{"formula": "wurtzite AlN with Lu on 16.7% of the cation sites", "case": "stress-free, one quasi-random Al40Lu8N48 cell", "xc": "HSE06", "remark": "the same calculation in r2SCAN+rVV10 missed its lab check", "ordinary component of the high-frequency dielectric tensor, E ⊥ c": 4.49, "ε∞ (E ∥ c)": 4.66}
{"formula": "SrTiO3 (perovskite, 4 f.u. cell, 1 In in place of Ti, 1 F in place of O)", "case": "most favorable arrangement found, cell and ions relaxed, space group P1, referred to pseudo-cubic axes a ≤ b ≤ c", "xc": "LDA", "remark": "not checked against measurements", "lattice parameter along the a axis [angstrom]": 3.870, "lattice constant b [angstrom]": 3.931, "c [angstrom]": 3.944, "volume per formula unit [Å³]": 60.00, "mean interoctahedral B–X–B bond angle [°]": 164.6, "maximum absolute deviation of the lattice angles α, β, γ from 90° [°]": 0.3}
{"formula": "a free-standing (01-12) film of 14 cation layers cut from α (corundum, R-3c) Al2O3", "case": "indexed on a 4.8 × 4.8 × 13.0 Å cell, bare", "xc": "r2SCAN+rVV10", "remark": "not checked against measurements", "mean cation q_Bader (cation layer 7 from the surface, two-face average) [e]": 2.52}
{"formula": "otherwise H-covered Si(001)-2×1", "case": "reaction CH3* + H* → CH4(g) (recombinative desorption) at the two atoms of one dimer (Ge-CH3 and Ge-H), 2.36 nm² cell", "xc": "ωB97M-V//r2SCAN+rVV10", "remark": "not checked against measurements", "energy change of reaction, final state = separated products [eV]": 1.32, "reaction energy to the adsorbed products, before desorption [eV]": 1.09, "E_des of the gaseous product [eV]": 0.23}
{"formula": "gas-phase reaction SiF3(NHiPr) → SiF3 + NHiPr", "xc": "r2SCAN-D4//PBE0-D3(BJ)", "remark": "not checked against measurements", "DH_298 (bond dissociation enthalpy) [kJ mol⁻¹]": 441.5}
{"formula": "amorphous InGaZnO4 with 6.9 OH groups/nm²", "case": "Cl atom (in Cl4Ta; bonded to Ta) of reacted TaCl5 (split into Cl4Ta (on In and O) and Cl (on Ga)), areal coverage of 0.86 per square nanometer", "xc": "r2SCAN+rVV10", "remark": "one small patch, and a learned potential made the glass; the surface is metastable, as it has a lower form; other products may be lower", "Cl-Ta bond distance [angstrom]": 2.36, "height above the topmost non-hydrogen atom of the adsorbate-free surface [angstrom]": 2.8}
{"formula": "amorphous AlOF model", "case": "reaction Al* + 3 F* + Al(CH3)3(g) → Al vacancy + AlF2(CH3)(g) + AlF(CH3)2(g) at a top Al atom (originally bonded to 4 F and 2 O), surface: rebuilt, cell area: 1.39 nm²", "xc": "ωB97M-V//r2SCAN+rVV10", "remark": "r2SCAN+rVV10 missed its lab check on which materials etch; one site of one small amorphous model", "overall energy of reaction per atom etched [eV]": 4.97}
{"formula": "gaseous RhH(acac)Cl", "case": "acac: acetylacetonate", "xc": "ωB97X-D3(BJ)", "net dipole moment [D]": 6.90}
{"formula": "reaction MoCp2* → Mo(cyclo[CCHCHCHCH])(Cp)* + H* on Mo(110)", "xc": "rev-vdW-DF2", "C-H bond length in the transition state (breaking bond) [angstrom]": 1.54, "rigid-slab imaginary frequency at the first-order saddle point, given as a positive number [cm^-1]": 1127, "q_Bader(ads) at the TS [e]": -1.25, "zero-point energy contribution to the forward activation barrier [eV]": -0.15}
{"formula": "α-quartz SiO2", "case": "F_O-F_O pair, charge 0, atom: F with 1 Si at 1.58 Å, part of the defect", "xc": "HSE06 ΔSCF on r2SCAN geometries", "remark": "such values missed their lab check, which had only other elements", "F 1s core-level binding energy shift relative to substitutional F on the O site in charge state +1 [eV]": -3.84}
{"formula": "polar orthorhombic (Pca21) ZrO2 with Gd on 12.5% of the cation sites, Ti on 6.25% of the cation sites and compensating vacancies on 3.12% of the O sites", "case": "stress-free, one quasi-random Zr26Gd4Ti2O62 cell", "xc": "r2SCAN+rVV10", "remark": "not checked against measurements; the polar phase is strongly distorted", "bulk modulus K (VRH) [GPa]": 203, "shear modulus (Voigt–Reuss–Hill average) [GPa]": 88}
{"formula": "the gas-phase reaction [InMe3]2 → 2 InMe3", "xc": "CCSD(T)//PBE0-D3(BJ)", "enthalpy of dissociation at 298 K [kJ mol⁻¹]": 36.1}
{"formula": "hexagonal Ti5Si3", "sg": "P6_3/mcm", "case": "Pt_Si", "xc": "optB86b-vdW on r2SCAN geometries", "remark": "not checked against measurements; a lower electronic state may exist", "E_sol(Pt), μ_Pt = E_bulk(Pt), μ_Si = E_bulk(Si) [eV]": 0.48}
{"formula": "gas-phase abstraction reaction of AlH(CH3)2 with OH to give AlH(CH2)(CH3) and H2O", "xc": "transition-state theory with Eckart tunneling on ωB97M-V//ωB97X-D3(BJ)", "remark": "in ωB97M-V at 300 °C it's limited by collisions, so only an upper bound; overstated, as the saddle lies below the reactants; the pair may be trapped as a complex", "log10 of the high-pressure-limit rate constant (cm³ molecule⁻¹ s⁻¹) at 100 °C": -9.2, "log10 of the high-pressure-limit rate constant (cm³ molecule⁻¹ s⁻¹) at 200 °C": -9.2, "log10 of the high-pressure-limit rate constant (cm³ molecule⁻¹ s⁻¹) at 300 °C": -9.1, "log10 of the high-pressure-limit rate constant (cm³ molecule⁻¹ s⁻¹) at 400 °C": -9.1}
{"formula": "Ga2O3 with an amorphous structure", "case": "O atom (bonded to 3 Ga; 3.80 Å from the defect) at an O vacancy (charge 0; the missing O was bonded to 3 Ga; nearest metals Ga at 1.5 Å, Ga at 1.6 Å, Ga at 2.2 Å, Ga at 3.4 Å and Ga at 3.5 Å)", "xc": "LAK on r2SCAN geometries", "remark": "such values missed their lab check; a learned potential made the glass", "¹⁷O quadrupole coupling constant (C_Q) [MHz]": 4.87}
{"formula": "native oxide of tungsten, modeled as amorphous WO3 with 4.1 OH per nm²", "case": "reaction O-H* + Ru(PhEt)(Et-chd) → O-Ru(PhEt)(Et-chd·H)* (Ru(PhEt)(Et-chd) = (1-ethyl-1,4-cyclohexadiene)(ethylbenzene)ruthenium), 1.46 nm² periodic slab model", "xc": "rev-vdW-DF2//r2SCAN+rVV10", "remark": "r2SCAN+rVV10 missed its lab check on barriers; a higher saddle may lie on the way; a lower path may exist; an electron probably moves on adsorption; crowded by its periodic images; may be too low, as electrons probably enter the slab's coarsely sampled conduction band; one patch of a glass that a learned potential made; the adsorbed molecule is an ion", "activation energy Ea referenced to the adsorbed state [eV]": 1.33}
{"formula": "TaBr5 + AlI2 → TaBr4 + AlBrI2 reaction with all species adsorbed on Al-terminated Al3Ta(110)", "xc": "rev-vdW-DF2", "remark": "this method missed its lab check; close to its periodic image, so may depend on the cell's size", "activation energy Ea (reference: reactants adsorbed separately) [eV]": 0.00}
{"formula": "amorphous In-Ga-O with In:Ga = 1:2", "case": "O atom (neighbours Ga at 1.82 Å (which has 3 O), Ga at 1.92 Å (4 O), In at 2.11 Å (6 O); 3.21 Å from the defect) at an O vacancy (charge +1; the missing O was bonded to 3 Ga; nearest metals Ga at 2.0 Å, Ga at 2.1 Å, Ga at 2.4 Å, Ga at 2.8 Å and Ga at 3.3 Å)", "xc": "r2SCAN", "remark": "not checked against measurements; a learned potential made the glass; this form is never the stable one in HSE06", "¹⁷O a_iso [MHz]": -28.9, "oxygen-17 principal hyperfine parameter A of smallest magnitude [MHz]": -20.3, "intermediate-magnitude principal value of the ¹⁷O hyperfine tensor [MHz]": -20.5, "largest-magnitude ¹⁷O A-tensor principal component [MHz]": -45.9}
{"formula": "TiF4 + AlCl2 → AlCl2F + TiF3 reaction with all species adsorbed on Al-terminated Al3Ti(110)", "xc": "harmonic transition-state theory on r2SCAN+rVV10//rev-vdW-DF2", "remark": "the same calculation in rev-vdW-DF2 missed its lab check on barriers", "log10 k_fwd (s⁻¹ per site, unit coverages) at 200 °C": 6.3, "log10 k_fwd (s⁻¹ per site, unit coverages) at 300 °C": 7.4, "log10 k_fwd (s⁻¹ per site, unit coverages) at 400 °C": 8.2}
{"formula": "reaction [RhCl(CO)2]2(g) + SiHCl3(g) + 2 H2(g) → Rh2Si(s) + 4 CO(g) + 5 HCl(g)", "xc": "r2SCAN+rVV10//rev-vdW-DF2", "remark": "this method missed its lab check, putting depositions too far uphill", "reaction energy (electronic) [eV]": 3.60, "reaction free energy at 200 °C with each gas at 1 bar [eV]": -0.02, "reaction free energy at 300 °C with each gas at 1 bar [eV]": -0.72, "reaction free energy at 400 °C with each gas at 1 bar [eV]": -1.41}
{"formula": "gas-phase reaction Zr(NEtMe)4 → Zr(NHMe)(NEtMe)3 + C2H4", "xc": "transition-state theory on r2SCAN-D4//PBE0-D3(BJ)", "remark": "not checked against measurements", "base-10 logarithm of the high-pressure limiting rate constant (in s⁻¹) at 200 °C": -15.4, "base-10 logarithm of the high-pressure limiting rate constant (in s⁻¹) at 300 °C": -10.4, "base-10 logarithm of the high-pressure limiting rate constant (in s⁻¹) at 400 °C": -6.9}
{"formula": "H-covered Ge(110)", "case": "reaction SiH2Cl2(g) + H* → SiH2Cl* + HCl(g) (exchange with a surface group; the two bonds swap partners) at a surface Ge atom, 1.36 nm² cell", "xc": "ωB97M-V//r2SCAN+rVV10 with a CCSD(T) cluster correction", "remark": "not checked against measurements", "energy of adsorption before reaction, with negative values for bound states [eV]": -0.30, "E(separated products) − E(separated reactants) [eV]": 0.50, "energy of reaction from isolated reactants to adsorbed products, before any product desorbs [eV]": 0.35, "E_des of the gaseous product [eV]": 0.14}
{"formula": "cubic NbO", "sg": "Pm-3m", "case": "at the r2SCAN equilibrium geometry", "xc": "r2SCAN", "Sharvin conductance per unit area through the (001) plane [×10¹⁵ S/m²]": 0.685, "Sharvin conductance per unit area through the (110) plane [×10¹⁵ S/m²]": 0.667, "Sharvin conductance per unit area through the (111) plane [×10¹⁵ S/m²]": 0.650}
{"formula": "aqueous C6H8O7", "case": "singlet, protonated at alcohol O and carboxyl O ×3; ligand, in any protonation state: citrate", "xc": "B3LYP-D4/C-PCM with no outer waters", "highest harmonic vibrational frequency [cm^-1]": 3695}
{"formula": "cubic RuAl", "sg": "Pm-3m", "case": "step running along the [001] direction on the (110) facet, unreconstructed single-layer step, vicinal (210) surface, terrace width 6.3 Å, second most stable edge termination in PBEsol at mid-range chemical potentials, lowest-coordinated atom Ru (CN 8), deficit of 0.5 Al atoms per period relative to bulk and terraces", "xc": "RPBE on rescaled PBEsol geometries", "remark": "the same calculation in r2SCAN+rVV10 missed its lab check; the unreconstructed terrace may be unstable against steps", "step formation energy per period at chemical potentials midway between the elemental limits [meV]": 1149, "E_step per unit length (μ midway between the pure-element limits) [meV/Å]": 380.3, "step formation energy per period in the Ru-rich limit (μ_Ru of pure Ru) [meV]": 834, "step formation energy per period in the Al-rich limit (μ_Al of pure Al) [meV]": 1463}
{"formula": "gaseous Ru(cymene)", "case": "cymene: p-cymene", "xc": "ωB97M-V//ωB97X-V", "lowest-energy spin multiplicity": 3}
{"formula": "CaAuIn2", "sg": "Cmcm", "case": "r2SCAN structure, axes a < c < b", "xc": "r2SCAN", "Sharvin conductance per unit area through the (001) plane [×10¹⁵ S/m²]": 0.361, "Sharvin conductance per unit area through the (100) plane [×10¹⁵ S/m²]": 0.406, "Sharvin conductance per unit area through the (010) plane [×10¹⁵ S/m²]": 0.315, "Sharvin conductance per unit area through the (110) plane [×10¹⁵ S/m²]": 0.397, "Sharvin conductance per unit area through the (101) plane [×10¹⁵ S/m²]": 0.404, "Sharvin conductance per unit area through the (011) plane [×10¹⁵ S/m²]": 0.359}
{"formula": "fluorite-type CoSi2", "sg": "Fm-3m", "case": "P_Si", "xc": "r2SCAN", "remark": "not checked against measurements", "relaxation volume [Å³]": -1.1, "slope of the defect formation energy versus biaxial strain in the (001) plane (tensile positive) [meV/%]": 11, "strain derivative of the defect formation energy under uniaxial tension along [100] [meV/%]": 3}
{"formula": "4H-SiC", "sg": "P6_3mc", "case": "O_C-B_Si pair, 4H polytype, charge 0, spin 1/2, on the hexagonal site of C and the quasi-cubic site of Si, about Cs symmetry, nucleus: Si with 4 C at 1.88 to 1.90 Å, 3.06 Å from the atom with the most spin, mean of 2 alike", "xc": "DD-PBE0 on HSE06 geometries", "remark": "the isotropic part lacks core polarization", "²⁹Si isotropic hyperfine coupling constant [MHz]": -38.7, "²⁹Si dipolar hyperfine coupling T (A∥ = a_iso + 2T) [MHz]": -2.13}
{"formula": "monoclinic ZrO2(-111) hydroxylated to 4.5 bridged OH groups/nm²", "case": "surface Zr atom (bonded to 6 O, and to S of the adsorbate; 1.2 Å below the adsorbate-free surface's top heavy atom) beside reacted BuSH (split into C4H9S (on Zr) and H (on O)), areal coverage of 0.75 per square nanometer", "xc": "r2SCAN ΔSCF on r2SCAN+rVV10 geometries", "remark": "its lab check passed, but had no case like this; other products may be lower; less sure for a transition metal in a compound", "XPS chemical shift of Zr 3d5/2 from the substrate component [eV]": -0.07, "initial-state term of ΔEB(Zr 3d5/2) relative to the substrate line [eV]": 0.01, "Zr 3d5/2 XPS shift due to final-state effects, measured from the substrate's own peak [eV]": -0.08}
{"formula": "one HCl molecule on free-standing monolayer h-BN with a triangular nine-atom hole (six B and three N) whose 9 rim atoms each carry one H", "xc": "rev-vdW-DF2 on r2SCAN+rVV10 geometries", "remark": "r2SCAN+rVV10 missed its lab check on the few such cases measured; Cl comes free of the sheet; one such state, which may not be the lowest", "energy relative to the free gas (dissociated) [eV]": -0.49}
{"formula": "[TiOF(H2O)4]+ (solvent: water)", "case": "octahedral, S = 0", "xc": "B3LYP-D4/C-PCM with 12 explicit outer waters", "mean length of the Ti–F bonds [angstrom]": 1.874, "⟨r(Ti–O_oxo)⟩ [angstrom]": 1.645, "d_avg(Ti–OH₂) [angstrom]": 2.184, "number of H-bonds donated by the solute to the outer waters": 8, "number of hydrogen bonds accepted from outer-sphere water molecules": 4}